formula, space group, system, functional, remark, result
NiAl2, C2/m, -2.25% biaxial strain in the (001) plane, PBEsol, -, "density of states within about 0.2 eV of the Fermi level 0.330 states/eV per atom; energy relative to the unstrained cell 10.22 meV/atom; mean in-plane stress, positive in tension -5.598 GPa"
GaHF, F4̄3m, pressurized to 12 GPa, r²SCAN, -, density of states within about 0.2 eV of the Fermi level 0.529 states/eV per atom; mean Fermi velocity 3.165 10⁵ m/s
Ca2CrReO6, Fm-3m, on the lattice of Sr2CrReO6, revTPSS, doubtful, density of states within about 0.2 eV of the Fermi level 0.242 states/eV per atom; spin polarisation near the Fermi level -100 %; largest spin moment on one atom 2.424 μB
ordered Zr₀.₅Ti₀.₅Si, Pmn2₁, -, rSCAN, -, density of states within about 0.2 eV of the Fermi level 0.270 states/eV per atom
Pb₂Pt, I4/mcm, -, r²SCAN, -, density of states within about 0.2 eV of the Fermi level 0.513 states/eV per atom
IrCuAl, F-43m, -, RPBE, -, density of states within about 0.2 eV of the Fermi level 0.475 states/eV per atom; mean Fermi velocity 4.762 10⁵ m/s
SrEuSeTe, R3m, -, PBE, doubtful, density of states within about 0.2 eV of the Fermi level 0.456 states/eV per atom; spin polarisation near the Fermi level 85.05 %
rutile niobium dioxide, P4₂/mnm, -, PBEsol, -, density of states within about 0.2 eV of the Fermi level 0.497 states/eV per atom
TiSn, P-3m1, -, PBE, -, density of states within about 0.2 eV of the Fermi level 0.953 states/eV per atom; mean Fermi velocity 2.553 10⁵ m/s; spin polarisation near the Fermi level -29.13 %; largest spin moment on one atom 0.807 μB
Cu3Au-type Ni₃Pt, -, -, revPBE, -, density of states within about 0.2 eV of the Fermi level 1.638 states/eV per atom; spin polarisation near the Fermi level -73.66 %; largest spin moment on one atom 0.771 μB
3R-tantalum disulfide, R3m, -, LDA (VWN), -, density of states within about 0.2 eV of the Fermi level 0.746 states/eV per atom; mean Fermi velocity 2.775 10⁵ m/s
WZrSSe3, P3m1, -, WC, doubtful, density of states within about 0.2 eV of the Fermi level 0.211 states/eV per atom
AlMn₂C₂, Cmmm, using the Mn₂AlB₂ cell parameters, PBEsol, -, density of states within about 0.2 eV of the Fermi level 0.517 states/eV per atom; spin polarisation near the Fermi level 18.06 %; largest spin moment on one atom 1.389 μB
rutile vanadium dioxide, -, +2.4% equibiaxial strain in (001), WC, -, density of states within about 0.2 eV of the Fermi level 0.542 states/eV per atom; spin polarisation near the Fermi level 94.22 %; largest spin moment on one atom 1.042 μB
GaNiMn₂N, P4/mmm, -, BLYP, -, density of states within about 0.2 eV of the Fermi level 0.658 states/eV per atom; spin polarisation near the Fermi level -0.06 %; largest spin moment on one atom 2.048 μB
rhenium ditelluride, R3m, -, LDA (VWN), -, density of states within about 0.2 eV of the Fermi level 0.833 states/eV per atom; mean Fermi velocity 2.467 10⁵ m/s
CsCl-type LaZn, Pm-3m, -, PW91, -, density of states within about 0.2 eV of the Fermi level 1.064 states/eV per atom; mean Fermi velocity 4.063 10⁵ m/s
Zr₄C₃N, R3̄m, -1.5% equibiaxial strain in (0001), revTPSS, -, density of states within about 0.2 eV of the Fermi level 0.177 states/eV per atom
Si₂CGe, P3m1, pressurized to 2 GPa, revTPSS, -, density of states within about 0.2 eV of the Fermi level 0.256 states/eV per atom; mean Fermi velocity 6.128 10⁵ m/s
Ga₂Se₂Te, -, free-standing 2D crystal, LDA, -, density of states within about 0.2 eV of the Fermi level 0.276 states/eV per atom
TaSiC₂, P6₃mc, using the TiSiC₂ cell parameters, PBEsol, -, density of states within about 0.2 eV of the Fermi level 0.307 states/eV per atom
AlGaNP, Pmm2, -1% equibiaxial strain in (001), PBEsol, doubtful, density of states within about 0.2 eV of the Fermi level 0.054 states/eV per atom
Cu₂NF, P4̄m2, under uniaxial strain of +1.2% in the [110] direction, LDA, -, density of states within about 0.2 eV of the Fermi level 0.329 states/eV per atom; mean Fermi velocity 3.504 10⁵ m/s
IrCoW, Imma, -, vdW-DF-cx, -, density of states within about 0.2 eV of the Fermi level 1.366 states/eV per atom
dicobalt phosphide, Fm3̄m, +1.5% equibiaxial strain in (001), LDA, -, "density of states within about 0.2 eV of the Fermi level 0.537 states/eV per atom; mean Fermi velocity 4.754 10⁵ m/s; energy relative to the unstrained cell 8.149 meV/atom; mean in-plane stress, positive in tension 7.744 GPa"
GaCo₃Mn₃Ge, P4mm, -, PBEsol, -, density of states within about 0.2 eV of the Fermi level 0.886 states/eV per atom; spin polarisation near the Fermi level 5.52 %; largest spin moment on one atom 2.234 μB
IrGe, Pnma, +0.5% biaxial strain in the (001) plane, optB88-vdW, -, "density of states within about 0.2 eV of the Fermi level 0.582 states/eV per atom; energy relative to the unstrained cell 0.753 meV/atom; mean in-plane stress, positive in tension 1.377 GPa"
PbGe₂C, P3m1, pressurized to 4 GPa, r²SCAN+rVV10, -, density of states within about 0.2 eV of the Fermi level 0.414 states/eV per atom; mean Fermi velocity 7.969 10⁵ m/s
GaAgAu₄La₂, R3̄m, -, RPBE+D3, -, density of states within about 0.2 eV of the Fermi level 0.510 states/eV per atom
GaVS4, Cmmm, at 3 GPa, PBEsol, doubtful, density of states within about 0.2 eV of the Fermi level 0.393 states/eV per atom
InCoNb₂S₂, Pm, -, PBE, -, density of states within about 0.2 eV of the Fermi level 0.530 states/eV per atom
SnCuAg₂, P6̄m2, pressurized to 4 GPa, LDA, -, density of states within about 0.2 eV of the Fermi level 0.299 states/eV per atom